otherwise H-passivated Ge(110) surface, reaction AsH2C(CH3)3(g) → AsHC(CH3)3* + H* (dissociative adsorption) at two bonded surface atoms (bare Ge and bare Ge), 1.36 nm² cell by RPBE//r²SCAN+rVV10 (remark: not checked against measurements) => energy of adsorption before reaction, with negative values for bound states -0.04 eV, product energy referenced to the separated reactants -0.43 eV
hydroxylated monoclinic-phase ZrO2 (-111), bridging OH site density 4.5 per nm², reaction O-H* + TiCl4 → O-TiCl3* + HCl (first ligand exchange), 1.33 nm² cell by rev-vdW-DF2//r²SCAN+rVV10 (remark: not checked against measurements) => energy of adsorption before reaction, with negative values for bound states -2.38 eV, net reaction energy including product desorption, from separated reactants to separated products -1.63 eV, ΔE_rxn from the separated reactants to the adsorbed products, prior to desorption -2.04 eV, E_des (product) 0.41 eV
otherwise H-passivated 4H-SiC(0001) surface with bilayer-high steps, reaction PH3(g) → PH2* + H* (dissociative adsorption; PH2 goes to the Si atom and H to the C atom) at an atom of a step's edge and a top atom bonded to it (bare C and bare Si), 2.62 nm² cell by r²SCAN+rVV10 (remark: not checked against measurements) => energy of adsorption before reaction, with negative values for bound states -1.09 eV, product energy referenced to the separated reactants -3.18 eV
α-cristobalite SiO2(101) with 4.9 single Si-OH groups per nm², reaction O-SiMe3* + SiH2Cl2 → O-SiH2Cl* + SiMe3Cl (inhibitor's displacement; following O-H* + SiMe3(NMe2) → O-SiMe3* + HNMe2; the grafted Si is bonded to one O of the surface), 1.63 nm² cell by RPBE//r²SCAN+rVV10 (remark: not checked against measurements) => energy of adsorption before reaction, with negative values for bound states 0.23 eV, overall reaction energy at the best site found, separated reactants to separated products -0.18 eV